DFT results

When the reaction tBuCOOH → O2CtBu* + H* (by O-H scission, opening one of the surface's Si-N bonds; tBuCOOH = pivalic acid) on a-Si3N4 surface bearing 4.3 NH2 groups and 4.3 NH groups per nm² (1.16 nm² cell) is calculated with r²SCAN+rVV10 (remark: its edge-sharing tetrahedra may be unusually reactive; one patch of a glass that a learned potential made; the slab has a lower form), the d(H–N) of the new bond in the product is 1.01 Å and the d(O–Si) of the new bond in the product is 1.72 Å.